Calculated properties

Compound & Space group & System & Theory & Result \\
\hline
Ba$_3$Sc$_2$Bi$_4$ & C2/m & +0.75% biaxial strain in the (100) plane & GGA-PBEsol & strain energy 0.589 meV/atom; average in-plane normal stress (+ tensile, − compressive) 0.395 GPa \\
Cs$_2$PdF$_3$Br & Amm2 & -2.25% biaxial strain in the (001) plane & SevenNet-0+D3(BJ) (machine-learned potential) & strain energy 2.947 meV/atom; average in-plane normal stress (+ tensile, − compressive) -0.811 GPa \\
Hf$_2$Te$_3$SeCl$_4$ & Cm & - & SevenNet-l3i5+D3(BJ) (machine-learned potential) & formation energy from the elements -1.23 eV per atom \\
V$_3$CAs & Cmcm & - & GGA-PBEsol & electronic density of states near the Fermi level (within about 0.2 eV) 0.829 states/eV per atom; Voigt–Reuss–Hill shear modulus 84.10 GPa; VRH Young's modulus 222.4 GPa; Voigt-Reuss-Hill Poisson ratio ν$_{VRH}$ 0.323; polycrystalline longitudinal elastic wave velocity v$_l$ 6.877 km s⁻¹; shear sound speed (polycrystalline) 3.519 km s⁻¹ \\